Calculated properties

crystal & symmetry & case & functional & remark & result & lab value \\
\hline
Ge5C & P21 & - & r²SCAN & doubtful: it relaxed to a cell whose proportions differ from the given one's by over 8% & mean atomic volume 17 Å3/atom & - \\
HgGaBr & P3m1 & on the lattice of HgGaCl & HSE12 & - & calculated energy gap 0.2 eV & - \\
MgPtPdSi & Pmmm & - & r²SCAN & - & mean atomic volume 14 Å3/atom & - \\
SnGe4C & I-4m2 & at 3 GPa & r²SCAN & without LO-TO splitting & highest Γ-point phonon frequency 511 1/cm & - \\
CsCaInBr2Cl4 & C2 & - & PET-OMat-S (machine-learned potential) & - & mean atomic volume 38 Å3/atom & - \\
In$_2$Ga$_2$SeS$_2$Te & Cm & - & rVV10 & doubtful: the gap is so narrow that the bands may be inverted & m$_e$* 0.08 m₀ & - \\
dibismuth triselenide (Bi$_2$Se$_3$) & P2$_1$/m & - & GGA-PBEsol & - & crystallographic density D$_x$ 7.121 g cm⁻³; average nearest-neighbor distance ⟨d$_{NN}$⟩ 2.865 Å; cell parameter a 7.219 Å; b-axis lattice constant 4.111 Å; unit-cell parameter c 10.43 Å; conventional unit cell angle β 99.45 ° & Bi2Se3 (rhombohedral, R-3m): density 7.66 g/cm³ (293 K) \\
Al$_6$As$_5$Sb & P3m1 & - & GGA-PBEsol & doubtful & static dielectric constant κ 12 & - \\
C$_2$Ge$_7$Si$_3$ & P3m1 & - & PET-OMat-S (machine-learned potential) & - & lowest zone-centre optic mode frequency (negative when imaginary) 43.65 1/cm & - \\
KLiO$_2$ & P6$_3$/mmc & - & GGA-PBEsol & - & calculated energy gap 1.6 eV & - \\
monoclinic Ba$_2$BiSbO$_6$ & - & - & HSE06 & - & calculated energy gap 2.9 eV & - \\
LaRuGeN & P4/nmm & - & HSE06 & - & elastic stiffness constant C$_{33}$ 266.6 GPa; elastic stiffness constant C$_{44}$ 71.99 GPa; Poisson's ratio (Hill) 0.327; polycrystalline longitudinal elastic wave velocity v$_l$ 5.290 km/s; aggregate shear-wave velocity V$_S$ 2.682 km/s; θ$_D$ from the mean sound velocity 345.8 K & - \\